Computed values

monoclinic Lu₂AlNbO₇ in #8, +0.8% biaxial strain parallel to (001); r²SCAN; E_strain 0.967 meV atom⁻¹; mean in-plane normal stress in the tension-positive convention 1.643 GPa